{"compound": "HfTiCN", "space_group": "R3m, No. 160", "system": "+3% [0001] uniaxial strain, lateral dimensions fixed", "method": "AM05", "calculated bandgap energy [eV]": 0.0}